| Crystal | Case | Functional | Remark | Number of broken back bonds in the cell |
|---|---|---|---|---|
| initially clean α-Al2O3(0001) surface after adsorption of 15.3 HCl molecules per nm² | periodic surface cell, 1.37 nm² in area | r2SCAN+rVV10 | a rebuilt layer, which a real surface needn't reach | 49 |
| HCl-covered hydroxylated monoclinic HfO2(-111) (terminal OH 2.3 nm⁻², bridging OH 2.3 nm⁻², HCl 1.5 nm⁻²) | periodic surface cell, 1.31 nm² in area | r2SCAN+rVV10 | - | 0.0 |